Calculated properties

Measurements on MoN (phase not stated) find a work function of 5.33 eV (capacitor top electrode material). Within rev-vdW-DF2, the WC-type MoN (11-20) surface (8.5 Å thick film) is found to have a work function of 4.4 eV. Within PBE, the (010) facet of Na2CoRuO4 (sodium cobalt ruthenium oxide) (C2/m) (4.5 Å thick film) is found to have a work function of 3.3 eV. Within PBE, the half-Heusler PtSnZr (110) surface (6.8 Å thick film) is found to have a work function of 4.2 eV. The (110) facet of Co-Rh-Al compound CoRhAl2 (P4/mmm) (4.2 Å thick film) was studied in optB88-vdW, where its work function equals 4.6 eV. Within revPBE, the (10-10) facet of Mo-Ir compound MoIr (R-3m) (3.9 Å thick film) is found to have a work function of 4.1 eV. In experiments on Rh (fcc, Fm-3m), the work function is 4.75 eV (polycrystal). the hcp Rh (11-20) surface (5.5 Å thick film) was studied in PBE, where its work function equals 4.7 eV. The (11-20) facet of CoPtSi4 (cobalt platinum silicide) (R-3m) (5.8 Å thick film) was studied in LDA, where its work function equals 5.1 eV. the GeSiW (010) surface (Cmcm) (12.1 Å thick film) was studied in r2SCAN, where its work function equals 4.3 eV. Within PBEsol, neutral antisite Te on the Sb sublattice in a sheet of GeSbScTe4 (28-atom supercell) (remark: doubtful) is found to have a work function of 4.8 eV. A nanosheet of MoSeTe (P6_3mc) (4L) was studied in LDA (remark: doubtful), where its work function equals 5.5 eV. Within PBE, the (001) surface of Ir2Al9 (P21/c) (13.1 Å film) is found to have a work function of 4.4 eV. A (0001)-oriented film of Bi (approximately 8 Å thick, with Sn on the outermost Bi sites) was studied in PBE+D3(BJ)+SOC, where its work function equals 4.2 eV.